Simulation summary

Crystal	Case	Method	Remark	Quadrupole coupling C_Q of ¹¹⁵In [MHz]
amorphous InGaZnO4 (cooled at 3 K/ps)	In atom (bonded to 6 O; 3.98 Å from the defect) at an O vacancy (charge +2; the missing O was bonded to 1 In, 2 Ga and 1 Zn; nearest metals In at 2.2 Å, Zn at 2.4 Å, Ga at 2.5 Å, Ga at 2.8 Å and In at 3.1 Å)	LAK on r2SCAN geometries	such values missed their lab check, which had only other elements; a learned potential made the glass	-89